Formula; Space group; Functional; Magnetic moment [μB per atom]
AcFeN2; P4/nmm; r²SCAN+rVV10; 0.00